First-principles data

| Compound | Functional | Remark | d_min(Mo_ads-Mo_surf) [Å] | Shortest C-Mo distance (adsorbate C, surface Mo) [Å] | Shortest H-Mo distance (adsorbate H, surface Mo) [Å] | Shortest Cl-Mo distance (adsorbate Cl, surface Mo) [Å] | Shortest O-Mo distance (adsorbate O, surface Mo) [Å] | r(Mo–C) within the adsorbate [Å] |
|---|---|---|---|---|---|---|---|---|
| MoO(CH3)Cl2 on Mo(110) | rev-vdW-DF2 | a bond is so stretched that an adsorbate may be little more than its pieces; some starts fell apart, so it may be short-lived | 2.56 | 2.40 | 2.07 | 2.50 | 1.96 | 2.15 |